Calculated properties

crystal & symmetry & theory & result \\
\hline
BaZr16C12O8 & R-3m & r²SCAN & surface energy of the lowest termination of the easiest face 0.43 J/m²; work function of the lowest termination of the easiest face 1.52 eV \\
NiCu2AgAuAl2 & P4/nmm & r²SCAN & volume 13.6 Å³/atom \\